Simulation summary

amorphous SiO2 with 4.1×10¹⁴ OH/cm², reaction [C4H9O3P]H* + Hf(OtBu)4 → [C4H9O3P]Hf(OtBu)3* + tBuOH (Hf(OtBu)4 = tetrakis(tert-butoxo)hafnium) at a full inhibitor layer of butylphosphonic acid (bound by BuPO3H2 + OH* → PC4H10O3* + H2O; 3.4 per nm²), 1.45 nm² cell, gas at 10 Pa by transition-state theory on rev-vdW-DF2//r²SCAN+rVV10 (remark: not checked against measurements; a chelated product may be lower; from a constrained structure, not a true saddle; one patch of a glass that a learned potential made; the slab has a lower form; the top may be a constrained point on the way into the layer; with estimated vibrations) → log10(k_−1/s⁻¹) for the reverse step at 250 °C 12.5
isolated neutral Ca–I atom pair, lowest electronic state found, relative to the separate atoms by scalar-relativistic ωB97M-V (remark: not checked against measurements) → potential energy of interaction with the atoms 1.2 Å apart 90.16 eV, potential energy of interaction with the atoms 1.3 Å apart 62.91 eV, potential energy of interaction with the atoms 1.4 Å apart 44.64 eV, potential energy of interaction with the atoms 1.5 Å apart 31.50 eV, potential energy of interaction with the atoms 1.6 Å apart 22.08 eV, potential energy of interaction with the atoms 1.8 Å apart 10.00 eV
amorphous InGaZnO4 (cooled at 270 K/ps), Zn atom (neighbours O at 1.94, 1.95, 2.05, 2.18 and 2.36 Å; nearest metal Zn at 2.74 Å; 4.52 Å from the defect) at interstitial H (charge 0; as H on metal; nearest metals Zn at 1.7 Å, Zn at 1.7 Å, Zn at 2.6 Å, Zn at 2.7 Å and Zn at 3.0 Å) by LAK on r²SCAN geometries (remark: a learned potential made the glass; the isotropic part lacks core polarization; this form is never the stable one in HSE06) → isotropic part of the ⁶⁷Zn hyperfine interaction -11.7 MHz, ⁶⁷Zn hyperfine principal value (smallest in magnitude) -7.3 MHz, intermediate-magnitude ⁶⁷Zn A-tensor principal component -11.4 MHz, principal ⁶⁷Zn HFCC (largest in magnitude) -16.3 MHz
copper (Cu) in Fm-3m, pair of substitutional molybdenum (replacing copper) and interstitial nitrogen atoms, 108-site supercell, 4.10 Å apart, sharing 1 host neighbour, N beside 6 Cu by PBEsol on rescaled r²SCAN geometries (remark: not checked against measurements) → pair binding energy (positive when binding is favorable) 0.048 eV
Zr2Ga3 in Fdd2, r2SCAN structure, axes c < a < b by PBEsol + Boltzmann transport with a constant relaxation time (remark: the same calculation in r2SCAN missed its lab check on Hall coefficients for a constant mean free path) → weak-field ordinary Hall coefficient at 295 K with the magnetic field along the a axis 2.24 ×10⁻¹⁰ m³/C, 295 K ordinary Hall coeff. (low field, B along b, − for electrons, + for holes) 0.456 ×10⁻¹⁰ m³/C, low-field ordinary Hall coefficient R_H at 295 K for B ∥ c 6.08 ×10⁻¹⁰ m³/C, direction-averaged ordinary low-field Hall coefficient R_H at 295 K (negative for electrons) 2.92 ×10⁻¹⁰ m³/C
3C-SiC in F-43m, interstitial B by DD-RSH-CAM → closest boron–carbon distance, charge state +2 1.65 angstrom, closest boron–carbon distance, charge state +1 1.69 angstrom
In-Ga-O in the amorphous phase (In:Ga at. ratio 1:5), O atom (bonded to 4 Ga; to 3 Ga without the defect; 3.11 Å from the defect) at an O vacancy holding one H (charge -1; as H on metal; the missing O was bonded to 3 Ga; nearest metals Ga at 2.1 Å, Ga at 2.2 Å, Ga at 2.3 Å, Ga at 3.1 Å and Ga at 3.7 Å) by HSE06 on r²SCAN geometries (remark: such values missed their lab check; a learned potential made the glass; metals trap two of the electrons, and in HSE06 such forms are almost never as stable as charge +1; includes a lasting rearrangement of the glass) → ¹⁷O C_Q 2.88 MHz
single N-for-O substitution in an amorphous oxide with cation composition In:Ga:Zn = 2:1:1, at an O site originally bonded to Ga at 1.83 Å, Ga at 1.84 Å, Zn at 2.03 Å by HSE06 (remark: a learned potential made the glass; not checked against measurements, and a related check on crystals missed; a single hole may be bound too weakly; one site in one model) → charge-state transition level (0/+1) under the CBM 0.66 eV, charge-state transition level (−1/0) under the CBM 0.89 eV, charge-state transition level (0/+1) referenced to the VBM 1.81 eV, charge-state transition level (−1/0) referenced to the VBM 1.58 eV